Computed values

formula; method; transition-state C–C bond length for the bond being broken [Å]; TS imaginary mode frequency with a frozen slab (absolute value) [cm-1]; net Bader charge of the adsorbate at the transition state [e]; ΔE_ZPE‡ for the forward reaction [eV]
surface reaction CCHCC_ads → CHC_ads + C2_ads over Ru(10-15); rev-vdW-DF2; 1.90; 532; -1.44; -0.07